{"formula": "BaHfBi2O8", "sg": "C2/m", "xc": "HLE17", "remark": "doubtful", "electron effective mass [electron masses]": 0.41}
{"formula": "orthorhombic TaNbN₂", "sg": "Cmc2₁", "xc": "PBEsol", "lattice constant a [Å]": 5.731, "lattice constant b [Å]": 5.859, "lattice constant c [Å]": 5.074, "density [g/cm³]": 11.77, "mean distance to the nearest neighbour [Å]": 2.213}
{"formula": "tetragonal CaRhN", "sg": "P4₂/mmc", "xc": "MS-B86bl", "density of states within about 0.4 eV of the Fermi level [states/eV per atom]": 0.428}
{"formula": "CsK3H4", "sg": "I4/mmm", "xc": "PBEsol", "volume [Å³ per atom]": 24.6}